Simulation summary

sodium fluoride (NaF3) (R-3m, rhombohedral)
functional: r2SCAN
CBM effective mass: 1.84 m0

magnesium mercury telluride (MgHg2Te3) (Imm2, orthorhombic), (100) slab, film thickness 9.2 Å
functional: HSEsol
E_vac − E_CBM: 3.9 eV

cubic tantalum(IV) carbide, magnesium substituting for tantalum, 1 out of 16
functional: r2SCAN
a-axis lattice constant: 4.461 Å
average distance from the dopant site to its 6 nearest neighbors: 2.244 Å
ΔV_atom/V_atom: -0.062 %

Y2Pd6B (R-3m)
functional: LDA
density of states N(E) averaged over approximately EF ± 0.2 eV: 0.418 states/eV per atom